DFT results

Q: What does r2SCAN meta-GGA give for ordered Mg₀.₅Cd₀.₅Se (space group R3m)?
A: The fixed-lattice dE_VBM/dT at room temperature is 0.33 meV/K, the zero-point renormalization of the valence band maximum at fixed lattice parameters is 54 meV and the VBM renormalization at room temperature without thermal expansion is 130 meV.